La2Ir5Ni5 (Pmmm) by SevenNet-l3i5 (machine-learned potential) => shear modulus (Hill average) 64.53 GPa, Young's modulus (Hill average) 173.6 GPa, Poisson's ratio (Hill average) 0.345
W₂Pt₂AgAu (Imma) by EAM (force field) => shear modulus (Hill average) 30.23 GPa, Young's modulus (Hill average) 84.96 GPa, highest zone-centre vibration of the computed cell 170.5 cm⁻¹, energy of mixing from WPtAg and WPtAu in the P4/nmm structure -3.978 meV/atom, Poisson's ratio (Hill average) 0.405, longitudinal speed of sound in a polycrystal 3.248 km/s
Zr₅Ru (C2/m) by PET-OMat-S (machine-learned potential) => shear modulus (Hill average) 39.90 GPa, Young's modulus (Hill average) 105.6 GPa, Poisson's ratio (Hill average) 0.323, longitudinal speed of sound in a polycrystal 4.590 km/s, transverse speed of sound in a polycrystal 2.345 km/s, elastic Debye temperature 282.4 K
Nb₄W₂SiGe₃ (Amm2) by MACE-MPA-0 (machine-learned potential) => shear modulus (Hill average) 94.53 GPa, Young's modulus (Hill average) 245.9 GPa, highest zone-centre vibration of the computed cell 378.2 cm⁻¹, energy of mixing from Nb2WSi2 and Nb2WGe2 in the P4/mbm structure 4.191 meV/atom, Poisson's ratio (Hill average) 0.300, longitudinal speed of sound in a polycrystal 5.653 km/s
RbScPo₂ (R3̄m) by PBEsol (remark: doubtful: it relaxed to a cell whose proportions differ from the given one's by over 8%) => shear modulus (Hill average) 16.34 GPa, Young's modulus (Hill average) 41.16 GPa, Poisson's ratio (Hill average) 0.259, longitudinal speed of sound in a polycrystal 2.798 km/s, transverse speed of sound in a polycrystal 1.595 km/s, elastic Debye temperature 160.7 K
Cd₄TeS₂Se (Cm) by PET-OMat-S (machine-learned potential) => shear modulus (Hill average) 15.18 GPa, Young's modulus (Hill average) 40.91 GPa, highest zone-centre vibration of the computed cell 247.5 cm⁻¹, energy of mixing from Cd4S3Se and Cd4Te3Se in the Cm structure 19.36 meV/atom, Poisson's ratio (Hill average) 0.348, longitudinal speed of sound in a polycrystal 3.579 km/s
BaCu₂P₂ (P4/nmm) by MACE-MPA-0 (machine-learned potential) => shear modulus (Hill average) 33.41 GPa, Young's modulus (Hill average) 86.50 GPa, elastic constant C11 108.0 GPa, elastic constant C12 57.72 GPa, elastic constant C13 48.36 GPa, elastic constant C33 107.2 GPa
Si₅Ge₂CSn₂ (Cm) by MACE-MPA-0 (machine-learned potential) => shear modulus (Hill average) 31.15 GPa, Young's modulus (Hill average) 81.07 GPa, highest zone-centre vibration of the computed cell 588.2 cm⁻¹, energy of mixing from Si5Ge3Sn2 and Si5C3Sn2 in the Cm structure 39.09 meV/atom, Poisson's ratio (Hill average) 0.301, Vickers hardness (empirical estimate) 4.704 GPa
In₄SbSe₃ (I4/mmm) by PET-MAD-S 1.6 (machine-learned potential) => shear modulus (Hill average) 27.91 GPa, Young's modulus (Hill average) 71.79 GPa, elastic constant C11 101.2 GPa, elastic constant C12 31.01 GPa, elastic constant C13 33.27 GPa, elastic constant C33 106.6 GPa
Cd₄Zn₆Se₃STe₆ (Cm) by Stillinger-Weber (force field) => shear modulus (Hill average) 24.64 GPa, Young's modulus (Hill average) 64.49 GPa, highest zone-centre vibration of the computed cell 381.8 cm⁻¹, energy of mixing from Cd2Zn3S2Te3 and Cd2Zn3Se2Te3 in the R3m structure 2.853 meV/atom, Poisson's ratio (Hill average) 0.309, longitudinal speed of sound in a polycrystal 3.976 km/s
Ir₄Rh₄Zn₄AlIn₃ (P4̄3m) by PBEsol => shear modulus (Hill average) 85.77 GPa, Young's modulus (Hill average) 226.2 GPa, elastic constant C11 288.4 GPa, elastic constant C12 167.3 GPa, elastic constant C44 108.3 GPa, highest zone-centre vibration of the computed cell 270.3 cm⁻¹
ZrPtSe₄ (C2/m) by PET-MAD-S 1.6+D3(BJ) (machine-learned potential) => shear modulus (Hill average) 14.18 GPa, Young's modulus (Hill average) 37.07 GPa, Poisson's ratio (Hill average) 0.307